Calculated properties

Al3 Ni2 (space group P-3m1), Sb impurity, rich limits set by the pure elements or spontaneous vacancies, ignoring other compounds by RPBE on r2SCAN geometries (remark: the same calculation in r2SCAN missed its lab check; may not be converged with the cell's size; this route is in doubt) -> Ni-rich equilibrium activation enthalpy of diffusion via V_Ni, with its most stable site as the zero of energy 6.44 eV, Al-rich equilibrium activation enthalpy of diffusion via V_Ni, with its most stable site as the zero of energy 2.47 eV
Ni3 Si1 (space group Pm-3m), Li impurity, rich limits set by the pure elements or spontaneous vacancies, ignoring other compounds by r2SCAN meta-GGA (remark: this method missed its lab check; this route is in doubt) -> Ni-rich equilibrium activation enthalpy of diffusion via V_Ni, with its most stable site as the zero of energy 2.70 eV, Si-rich equilibrium activation enthalpy of diffusion via V_Ni, with its most stable site as the zero of energy 2.01 eV
Ni2 Si1 (space group Pnma), Sn impurity, rich limits set by the pure elements or spontaneous vacancies, ignoring other compounds by RPBE on r2SCAN geometries (remark: the same calculation in r2SCAN missed its lab check; this route is in doubt) -> Ni-rich equilibrium activation enthalpy of diffusion via V_Ni, with its most stable site as the zero of energy 5.07 eV, Si-rich equilibrium activation enthalpy of diffusion via V_Ni, with its most stable site as the zero of energy 1.98 eV